Task: estimate the DFT-r2SCAN result for Hf4TaC4N (I4/m).
Answer: rigidity modulus 210 GPa and elastic modulus 500 GPa

Task: estimate the DFT-r2SCAN result for the (310) NaCu3Ga2Nb2O12 surface (Pn-3) (remark: may be polar).
Answer: surface formation energy 1.2 J/m^2